DFT results

* Pt₆Cu₅Sb [Immm]: DFT (PBEsol) elastic Debye temperature 286.4 K
* Zr₃Ir₂NiZn₂Ga [Cm], Hf-on-Zr substitution (site 1 of 2), 1-in-9 replacement: HSE06 hybrid DFT density of states within about 0.4 eV of the Fermi level 0.502 states/eV per atom
* Pd₄Te(001) slab [P4̄2₁c], d_slab = 14.4 Å: rVV10 work function 4.96 eV
* Fe₅Co₃(100) slab [I4/mmm], d_slab = 4.0 Å: HSE06 hybrid DFT work function 4.82 eV
* Y₄CuZn₂Ga [R3̄m], Hg-on-Zn substitution, 1-in-8 replacement: DFT (PBEsol) substitution energy -0.43 eV
* CoNi2Cu [R-3m], (11-20) surface, 7.4 Å film: r2SCAN+rVV10 surface energy 2.68 J/m2
* Ti3AuAl2 [Cmmm], (010) surface, 11.7 Å film: BLYP (remark: doubtful: it includes the strain energy of another functional's geometry) surface energy 1.30 J/m2
* ZrNbIr₁₀ [C2/m]: MACE-MPA-0 (machine-learned potential) bulk modulus 331 GPa
* Al₆Ge₅ [R3̄c], Au-on-Ge substitution (6-fold site), 1-in-20 replacement: r2SCAN meta-GGA calculated gap between filled and empty levels 0.000 eV
* YPdNiIn, (110)-oriented film, ~9 Å thick: optB88-vdW work function 3.59 eV
* CrRh₆Sn [P4/mmm], Sb-on-Sn substitution, 1-in-4 replacement: r2SCAN meta-GGA density of states within about 0.4 eV of the Fermi level 0.851 states/eV per atom, spin polarisation near the Fermi level 21.96 %, net spin moment of the cell 4.501 μB, largest spin moment on one atom 2.363 μB
* TiMnGaC [P63mc]: DFT (PBEsol) density of states within about 0.4 eV of the Fermi level 0.634 states/eV per atom, spin polarisation near the Fermi level 6.74 %
* Co₄PdAl₅(110) slab [P4/mmm], d_slab = 4.0 Å: MACE-MPA-0 (machine-learned potential) surface energy 1.95 J/m2
* Nb₂W₂S₇Te [Cm], Bi-on-Nb substitution (6-fold site), 1-in-8 replacement: r2SCAN+D3(BJ) (remark: doubtful: the cells may differ in a second way, such as a distortion that only some of them made, so their differences needn't come from the stated change) density of states within about 0.4 eV of the Fermi level 0.346 states/eV per atom
* Zr₂NbBi(110) slab [P4/mmm], d_slab = 12.9 Å: MACE-MPA-0 (machine-learned potential) surface energy 1.15 J/m2
* Ca2MgSbBi [Cmc21], neutral Sb vacancy, 30-atom cell, from the pure elements: r2SCAN meta-GGA defect formation energy 3.96 eV